DFT results

Ba<sub>3</sub>Ag<sub>2</sub>Sn<sub>2</sub>, (001)-oriented slab, ≈8-Å-thick layer with the outermost Sn substituted by Pb, indices in the ordered crystal's lattice basis / r²SCAN / DOS near E<sub>F</sub> (about ±0.2 eV): 0.909 states/eV per atom
monoclinic Ti<sub>2</sub>TaNb<sub>8</sub>(100) [C2/m, No. 12], 11.6 Å thin film / r²SCAN / DOS near E<sub>F</sub> (about ±0.2 eV): 1.354 states/eV per atom